{"formula": "monoclinic CuSr2P2O8", "sg": "C2/m, monoclinic", "case": "neutral oxygen vacancy (V_O) (site 1 of 3), 26-atom cell", "xc": "HSEsol", "remark": "not the ground state", "computed gap between the highest occupied and lowest unoccupied levels [eV]": 2.060, "total spin magnetic moment of the cell [μB]": 2, "largest single-site spin moment (m_max) [μB]": 0.730}
{"formula": "AgAlTe2", "sg": "I-42d", "case": "Be substituting for Ag, 1 in 10", "xc": "DFT (PBEsol)", "cell length a [Å]": 6.235, "unit-cell edge length c [Å]": 12.20, "doped-site bond distance d_avg, averaged over the 4 nearest neighbours [Å]": 2.487, "ΔV_atom/V_atom [%]": -0.766}